DFT results

A 2D sheet of S2 Sn1 in R-3m, #166 (2 layers) was studied in HSE06+D3, where its conduction band minimum below the vacuum level equals 4.93 eV. In experiments on S2 Sn1 (P-3m1), the electron affinity is 4.24 eV.

Within HISS, a neutral Ge vacancy (site 2 of 2) in a sheet of As2 Ge1 (48-atom cell) is found to have a conduction band minimum below the vacuum level of 5.10 eV.

Within rev-vdW-DF2, a 2D sheet of Cl2 F2 La2 Se1 in R-3m, #166 (1 layer) is found to have a conduction band minimum below the vacuum level of 4.14 eV.

Within rVV10, a 2D sheet of Bi5 Sb1 Se3 Te6 in Cm, #8 (1 layer) (remark: doubtful) is found to have a conduction band minimum below the vacuum level of 4.90 eV.

Within DFT (LDA), the (11-20) surface plane of As2 Mg1 O6 in P-31m, #162 (7.2 Å film) is found to have a conduction band minimum below the vacuum level of 5.88 eV.

The (10-10) surface plane of Ca1 La2 O6 Zr1 in R-3, #148 (3.4 Å film) was studied in DFT-PBEsol, where its conduction band minimum below the vacuum level equals 1.69 eV.

The (100) surface plane of As4 Ga1 In4 N1 in I-4, #82 (18.2 Å film) was studied in DFT-r2SCAN, where its conduction band minimum below the vacuum level equals 4.41 eV.

Within AM05, the (10-10) surface plane of Li1 Rh1 Se2 in P-3m1, #164 (6.5 Å film) is found to have a conduction band minimum below the vacuum level of 5.11 eV.

Within HISS, a 2D sheet of Br6 Cd1 Mn2 in P-31m, #162 (1 layer) is found to have a conduction band minimum below the vacuum level of 2.97 eV.

Within DFT-r2SCAN, the (110) surface of Cd2OS in Cmc21 (10.5 Å film) (remark: doubtful: the cells may differ in a second way, such as a distortion that only some of them made, so their differences needn't come from the stated change) is found to have a conduction band minimum below the vacuum level of 4.81 eV.

Within HSE03, the (100) surface plane of Ag1 B1 O2 in C2/c, #15 (8.7 Å film) is found to have a conduction band minimum below the vacuum level of 4.59 eV.

The (110) surface plane of Ba2 Mg1 O6 Se1 in Fm-3m, #225 (5.6 Å film) was studied in DFT-r2SCAN, where its conduction band minimum below the vacuum level equals 3.61 eV.

The (100) surface plane of tetragonal AgTaO3 (5.5 Å film) was studied in DFT-PBEsol, where its conduction band minimum below the vacuum level equals 3.78 eV.

Within HISS, a sheet of In2ZrI6 in R-3 (3 layers) is found to have a conduction band minimum below the vacuum level of 3.95 eV.

Within DFT-HSE06, Sn substituting for Hf (12-fold site) in a sheet of HfSTe (1 in 12) (remark: doubtful) is found to have a conduction band minimum below the vacuum level of 5.08 eV.

Within HSE12, the (010) surface plane of Al5 As1 P1 Sb3 in Imm2, #44 (4.2 Å film) is found to have a conduction band minimum below the vacuum level of 3.49 eV.